First-principles data

## H interstitial in 1:1:2 (In:Ga:Zn) amorphous In-Ga-Zn oxide, in charge state -1, bonded as H–O(Zn)2(In) with O–Zn 2.03, 2.17 Å and O–In 2.22 Å, next O 2.15 Å from H
r²SCAN results
remark: a learned potential made the glass; this method's wavenumbers just missed their lab check
ν_O-H (harmonic): 3660 cm-1
d_O-H: 0.971 Å
H Bader charge: 0.57 e

## extra Ru atom in borosilicate glass with four B to 15 Si, charge state q = +3, electron chemical potential at midgap, average over the cells' most stable sites
r2SCAN+rVV10 on r2SCAN geometries results
remark: not checked against measurements; the glass is a bond-switching model
solution energy with bulk ruthenium as the reference state: 10.87 eV
dissolution energy with respect to a free Ru atom: 4.20 eV

## HZO (HfZrO4) (Pc), aluminum on the hafnium site (AlHf), polar orthorhombic phase, Hf and Zr in alternate (001) planes, charge 0, spin 1/2, about C1 symmetry, nucleus: Hf with 7 O at 2.01 to 2.44 Å, 2.44 Å from the atom with the most spin
PBEsol on HSE06 geometries results
remark: a lower, rearranged state exists; the isotropic part lacks core polarization
Hf-177 isotropic HFCC: -9.65 MHz
¹⁷⁷Hf dipolar HFC A_dip (A∥ = A_iso + 2A_dip): -0.23 MHz

## PtSi(011) (Si termination, axes b < a < c) with a CN adlayer, A = 1.58 nm²
rev-vdW-DF2 results
electron work function at a surface coverage of 0.6 nm⁻²: 5.58 eV
q_Bader per adsorbate (average, 0.6 nm⁻²): -0.84 e
electron work function at a surface coverage of 2.5 nm⁻²: 6.87 eV
q_Bader per adsorbate (average, 2.5 nm⁻²): -0.81 e
electron work function at a surface coverage of 5.1 nm⁻²: 8.03 eV
q_Bader per adsorbate (average, 5.1 nm⁻²): -0.77 e

## amorphous Al2O3 with 7.2 OH per nm², reaction Mo(C6H6)2 → Mo(C6H6)* + C6H6 at a full inhibitor layer of acetic acid (bound by AcOH + OH* → C2H3O2* + H2O; 5.4 per nm²), less one molecule per cell,, 1.11 nm² cell, gas at 10 Pa
transition-state theory on r2SCAN+rVV10 results
remark: not checked against measurements; a lower path may exist; a structure isn't fully relaxed; an unconfirmed saddle; one patch of a glass that a learned potential made; the reference layer relaxed to a lower form; the slab has a lower form; with estimated vibrations
log10 of the reaction probability per surface collision at 250 °C: -22.7

## the gas-phase dissociative ionization e⁻ + HtBu-amd → tBu-amd + H⁺ + 2 e⁻, parent molecule: N,N'-di-tert-butylacetamidine
r2SCAN-D4//ωB97X-D3(BJ) results
reaction threshold energy from thermochemistry at 0 K: 17.57 eV

## gas-phase reaction HfCl4 + Si(NH2)3 → HfCl3 + SiCl(NH2)3, second reactant: a molecular model of a K centre, which is a threefold Si with an unpaired electron; surface modeled: silicon nitride
transition-state theory with Eckart tunneling on PBE0-D3(BJ)//ωB97X-D3(BJ) results
remark: not checked against measurements; in ωB97M-V at 300 °C it's limited by collisions, so only an upper bound; the pair has a much lower bound form, so the molecule may stay on the site instead; another of the model's groups binds in the highest saddle, which may lie too low; overstated, as the saddle lies below the reactants; the pair may be trapped as a complex; strong spin-orbit coupling is left out
log10 k at 100 °C (high-pressure limit, k in cm³ molecule⁻¹ s⁻¹): -10.3
log10 k at 200 °C (high-pressure limit, k in cm³ molecule⁻¹ s⁻¹): -10.1
log10 k at 300 °C (high-pressure limit, k in cm³ molecule⁻¹ s⁻¹): -10.1
log10 k at 400 °C (high-pressure limit, k in cm³ molecule⁻¹ s⁻¹): -10.4

## uncovered (111) face of iridium, Cl atom (bonded to 3 Ir of the surface) of the adsorbed product of the step MoO2Cl2 → MoO2Cl* + Cl*, surface coverage 0.98 nm⁻²
RPBE ΔSCF on r2SCAN+rVV10 geometries results
remark: not checked against measurements; the product may have lower forms
BE(Cl 2p3/2) + Φ(adsorbate-free surface) − BE(Cl 2p3/2, Cl bonded to Mo in MoO2Cl2 gas): -2.27 eV

## InGaZnO4 (amorphous, low density, 5.24 g/cm³), Zn atom (with a share of the trapped electrons; neighbours O at 1.94 and 2.07 Å; nearest metal Ga at 2.51 Å; 1.57 Å from the defect) at an O vacancy (charge 0; the missing O was bonded to 1 In, 1 Ga and 1 Zn; nearest metals Zn at 1.6 Å, Ga at 1.8 Å, In at 2.5 Å, Zn at 2.6 Å and In at 3.1 Å)
r²SCAN results
remark: such values missed their lab check; a learned potential made the glass
C_Q (e²qQ/h) of ⁶⁷Zn: 33.7 MHz
electric field gradient asymmetry parameter: 0.83

## cubic zinc selenide, carbon on the zinc site (CZn)
HSE results
d_NN(C–Se) at q = +2: 2.05 Å
off-center distance of the C dopant, charge state +2: 0.02 Å
d_NN(C–Se) at q = +1: 1.94 Å
off-center distance of the C dopant, charge state +1: 0.53 Å
d_NN(C–Se) at q = -1: 1.95 Å
off-center distance of the C dopant, charge state -1: 1.53 Å

## dissociative electron attachment to gas-phase SnO(OH)2 yielding Sn(OH)2⁻ + O
B2GP-PLYP-D3(BJ)//ωB97X-D3(BJ) results
remark: not checked against measurements
reaction threshold energy from thermochemistry at 0 K: 1.89 eV

## cyclo[C(CH(CH3)2)CH2CH2CH(CH3)CHCH] adsorbed on Ru(0001)
rev-vdW-DF2 results
remark: this method missed its lab check
formation energy relative to CH4(g) and H2(g): 5.71 eV

## adsorbed H2Se on bare Rh(111), intact molecule, surface coverage 1.01 nm^-2
r2SCAN+rVV10 results
remark: at best metastable, as a reacted form is lower in r2SCAN+rVV10
surface distortion energy: 0.06 eV
distortion energy of the adsorbate, E_dist,ads: 0.01 eV
adsorbate-surface interaction energy E_int at the adsorbed geometry: -1.32 eV
nonlocal dispersion contribution to the adsorption energy: -0.27 eV
change in zero-point energy upon adsorption: 0.05 eV
harmonic wavenumber of the highest-frequency adsorbate mode: 2260 cm-1

## Ca6Ag16N (Im-3m), r2SCAN structure
HSE results
Sharvin conductance per unit area through the (001) plane: 0.300 ×10¹⁵ S/m²
Sharvin conductance per unit area through the (110) plane: 0.290 ×10¹⁵ S/m²
Sharvin conductance per unit area through the (111) plane: 0.295 ×10¹⁵ S/m²

## gas-phase reaction Si(CF3)Cl3 → Si(CF3)Cl2 + Cl
CCSD(T)//PBE0-D3(BJ) results
ΔH_diss(298 K) of the bond: 458.7 kJ mol⁻¹

## alpha-quartz silica (P3_221), boron–copper defect pair (B_Si–Cu_i), lowest formation energy configuration for each q
HSE results
remark: not checked against measurements
V_rel (q = 0): -5.5 Å^3
slope of the defect formation energy versus biaxial strain in the (001) plane (tensile positive) for charge state 0: 4 meV/%
lowest slope of formation energy vs. tensile strain among defect orientations, uniaxial stress along [100], charge 0: -19 meV/%
strain derivative of the defect formation energy for uniaxial stress along [100] (tensile strain positive), charge state 0, maximum over defect orientations: 17 meV/%

## amorphous indium gallium oxide with an atomic In:Ga ratio of 1:5, Ga atom (neighbours O at 1.90, 1.92, 1.97, 1.99 and 2.03 Å; nearest metal Ga at 2.85 Å; 4.62 Å from the defect) at interstitial H (charge 0; as unbonded H; nearest metals Ga at 2.2 Å, Ga at 2.9 Å, Ga at 3.0 Å, Ga at 3.1 Å and Ga at 3.1 Å)
LAK on r2SCAN geometries results
remark: a learned potential made the glass; this form is never the stable one in HSE06
s-projected atomic spin population (PAW sphere): 0.001 electrons
atomic p spin population (PAW sphere): 0.002 electrons
d-orbital spin population in the atom's PAW sphere: 0.000 electrons

## gas-phase reaction Sc(EtCp)3 → Sc(EtCp)2 + EtCp
PBE0-D3(BJ) results
remark: not checked against measurements
ΔH_diss(298 K) of the bond: 282.6 kJ mol⁻¹
ΔS_rxn at 298 K and 1 bar: 216 J/(mol K)

## W_5 on F-terminated TiN(111), F filling every site of the next N layer, adsorbed without reacting with the surface
GGA-PBEsol results
remark: the same calculation in r2SCAN+rVV10 missed its lab check; a larger cell may hold a lower, longer shape; rests on an intact structure that is metastable against reacting with the surface; an idealized termination
energy of the heaped or upright form less the flat-lying form: -3.91 eV

## MoO2Cl2 adsorbate on 4H-SiC(0001) with a complete Si–OH termination layer, intact molecule, surface coverage 1.02 nm^-2
rev-vdW-DF2//r2SCAN+rVV10 results
remark: not checked against measurements; an idealized termination
adsorbate binding energy E_b (more negative = stronger binding): -0.34 eV

## reaction 9/4 MoSi2(s) + Mo(PF3)6(g) → 11/4 MoP2(s) + 1/2 MoP(s) + 9/2 SiF4(g)
r2SCAN+rVV10//rev-vdW-DF2 results
remark: this method missed its lab check, putting depositions too far uphill
ΔE_rxn (electronic): -14.27 eV
Gibbs reaction energy at 200 °C, all gases at 1 bar each: -16.73 eV
Gibbs reaction energy at 300 °C, all gases at 1 bar each: -17.19 eV
Gibbs reaction energy at 400 °C, all gases at 1 bar each: -17.65 eV

## the reaction CH2CH* → CH2* + CH* on W(110)
optB88-vdW//rev-vdW-DF2 results
remark: not checked against measurements
reaction energy E_rxn, non-interacting separate adsorbates: -0.61 eV

## Sn6Zn3Ca2 (Cmcm), at the r2SCAN equilibrium geometry, lattice constants ordered c < a < b
r2SCAN + Boltzmann transport with a constant mean free path results
remark: not checked against measurements
transverse orbital magnetoresistance ratio averaged over three axes for field times mean free path of 100 T nm: 9.9 %
transverse orbital magnetoresistance ratio averaged over three axes for field times mean free path of 1000 T nm: 190 %
orbital LMR at B × MFP = 100 T nm (mean of three axes): 4.4 %
orbital LMR at B × MFP = 1000 T nm (mean of three axes): 53 %

## SiF2 adsorbed on silicon (100)-(2×1) with one OH and one H on every dimer, the OH groups lined up on the same side of the row, intact molecule, surface coverage 0.85 nm^-2
r2SCAN+rVV10 results
remark: at best metastable, as a reacted form is lower in r2SCAN+rVV10
surface distortion energy: 0.25 eV
distortion energy of the adsorbate, E_dist,ads: 0.11 eV
adsorbate-surface interaction energy E_int at the adsorbed geometry: -1.39 eV
nonlocal dispersion contribution to the adsorption energy: -0.21 eV
change in zero-point energy upon adsorption: 0.04 eV
harmonic wavenumber of the highest-frequency adsorbate mode: 750 cm-1

## electron-induced heterolytic dissociation Fe(C4H6)(CO)2 → Fe(C4H6)(CO)⁻ + CO⁺ in the gas phase, ligand: butadiene
r2SCAN-D4//ωB97X-D3(BJ) results
remark: not checked against measurements; a ground state's spin is unsure
reaction threshold energy from thermochemistry at 0 K: 14.42 eV

## free-standing HfO2 slab (parent phase: polar orthorhombic Pca21, orientation: (011), cation layers: 8), polar axis [001], HCl-covered surfaces (3 HCl/37 Å² each)
r2SCAN+rVV10 results
remark: not checked against measurements; it may have no barrier to the lower form; sensitive to the arrangement of H; only metastable; the k-mesh can miss a band edge
bulk-referenced electron affinity (positive polarization face): 2.89 eV
electron affinity from the bulk CBM at the negative polar surface: 3.48 eV

## a-HfO2/a-In3GaZn2O8 interface with a nearby oxygen vacancy, 6.4 Å deep in a-In3GaZn2O8, measured from interface 1
HSE results
remark: one site in one model; one charge is only metastable; the glass itself may hold the carrier; a lower structure may be missing; this method missed its lab check
+2/0 CTL referenced to the VBM of amorphous In3GaZn2O8: 2.84 eV

## gaseous CuCl(vtms), name: chloro(vinyltrimethylsilane)copper
ωB97X-D3(BJ) results
distance between Cu and Cl: 2.099 Å
shortest central atom–ligand distance d(Cu–C): 2.051 Å
longest Cu–C distance from the central atom to a ligand: 2.077 Å
Cl-Cu-vtms angle: 175 degrees

## amorphous gallium zinc oxide with an atomic Ga:Zn ratio of 5:1, Ga atom (neighbours O at 1.88, 1.89, 1.92, 2.02 and 2.30 Å; H at 1.90 Å; nearest metal Zn at 2.84 Å; 1.9 Å from the defect) at an O vacancy holding one H (charge 0; as H on metal; the missing O was bonded to 3 Ga; nearest metals Ga at 1.8 Å, Ga at 2.0 Å, Ga at 2.1 Å, Ga at 3.2 Å and Ga at 3.4 Å)
LAK on r2SCAN geometries results
remark: a learned potential made the glass; it may ionize in a larger cell; this form is never the stable one in HSE06
s-projected atomic spin population (PAW sphere): 0.005 electrons
atomic p spin population (PAW sphere): 0.006 electrons
d-orbital spin population in the atom's PAW sphere: 0.001 electrons

## amorphous indium zinc oxide with an atomic In:Zn ratio of 2:1, O atom (bonded to 4 In; 3.89 Å from the defect) at an O vacancy (charge 0; the missing O was bonded to 3 In; nearest metals In at 1.7 Å, In at 1.8 Å, In at 2.8 Å, In at 3.3 Å and In at 3.7 Å)
r²SCAN results
remark: not checked against measurements; a learned potential made the glass; with the core hole its sign may differ
ΔE_B(O 1s, initial state) with respect to the pristine-film O average: 0.33 eV
initial-state O 1s core-level binding energy shift relative to the same atom in the defect-free structure: -0.15 eV

## amorphous In-Ga-Zn oxide (In:Ga:Zn = 5:1:6), Ga atom (neighbours O at 1.87, 1.89 and 1.91 Å; nearest metal Zn at 3.18 Å; 1.8 Å from the defect) with the most spin in its sphere at an O vacancy (charge +1; the missing O was bonded to 1 In, 1 Ga and 1 Zn; nearest metals Ga at 1.8 Å, Zn at 2.1 Å, In at 2.4 Å, Zn at 3.3 Å and Zn at 3.8 Å)
r²SCAN results
remark: not checked against measurements; a learned potential made the glass; it may ionize in a larger cell; this method's Ga and In couplings were 30 to 70% too small in two measured radicals; the isotropic part lacks core polarization; this form is never the stable one in HSE06
isotropic hyperfine parameter for ⁶⁹Ga: 2294 MHz
gallium-69 principal hyperfine value of least magnitude: 2230 MHz
principal ⁶⁹Ga HFCC (middle in magnitude): 2234 MHz
⁶⁹Ga HFC tensor principal value of greatest magnitude: 2418 MHz

## [Sn(C2O4)(OH)4]2− in water, octahedral, singlet, ligand bound by 2 carboxyl O; ligand, in any protonation state: oxalate
ωB97M-V/SMD//B3LYP-D4 with no outer waters results
Sn–O(carboxy) WBI: 0.33
Wiberg bond order of the Sn–hydroxide bond: 0.56